First-principles data

GaN, substitutional copper impurity at the gallium site, charge 0, spin 1, about Cs symmetry, nucleus: Ga with 4 N at 1.94 to 1.96 Å, 3.23 Å from the atom with the most spin
functional: HSE06
remark: the isotropic part lacks core polarization
Fermi contact term for ⁶⁹Ga: -20.2 MHz
b(⁶⁹Ga) (axial hf term, A∥ = a + 2b): 1.17 MHz

AuCd3 (P63cm), r2SCAN structure
functional: HSE06 + Boltzmann transport with a constant mean free path
remark: not checked against measurements
transverse orbital magnetoresistance ratio averaged over three axes for field times mean free path of 100 T nm: 9.2 %
transverse orbital magnetoresistance ratio averaged over three axes for field times mean free path of 1000 T nm: 120 %
longitudinal orbital MR ratio [ρ(B) − ρ(0)]/ρ(0) at Bℓ = 100 T nm, three-axis mean: 4.7 %
longitudinal orbital MR ratio [ρ(B) − ρ(0)]/ρ(0) at Bℓ = 1000 T nm, three-axis mean: 44 %

pseudomorphic V film on Ti(0001)
functional: rev-vdW-DF2
remark: the same calculation in r2SCAN+rVV10 missed its lab check on wetting; the slab's magnetism may be an artefact; a layer relaxed to another structure in this method
incremental formation energy per atom of layer 1 vs. unstrained bulk metal (negative values indicate wetting): 0.56 eV
layer 2 addition energy per atom, relative to the equilibrium bulk metal: -0.08 eV
layer 3 addition energy per atom, relative to the equilibrium bulk metal: 0.31 eV
excess surface energy of the monolayer-covered substrate over the bare substrate, bulk-metal reference: 1.21 J/m2
energy cost per atom of placing the first monolayer in the second layer, with the substrate's top layer above it: -0.28 eV

H-for-N substitution at the (112̄0) 180° domain wall of wurtzite-structure AlN, the armchair inversion boundary, charge +2, one defect per 107 Å² of wall
functional: LDA on r2SCAN+rVV10 geometries
remark: not checked against measurements; uncorrected for its images' field, which can attract the wall
defect-to-DW binding energy (positive means attraction): 0.391 eV
magnitude of ΔE between the domains on either side of the wall: 0.000 eV